DFT results

interstitial oxygen in amorphous indium gallium oxide (In:Ga = 1:5) (at the position where it settles into a peroxide moiety at charge 0, one O bridging Ga atoms at 2.00 and 2.09 Å, the other bridging Ga atoms at 1.87 and 1.99 Å) was studied in HISS (remark: a learned potential made the glass; not checked against measurements, and a related check on crystals missed; a single hole may be bound too weakly; one site in one model; includes a lasting rearrangement of the glass), where its transition level below conduction band (0/-1) equals 1.08 eV and its transition level above valence band (0/-1) equals 3.10 eV.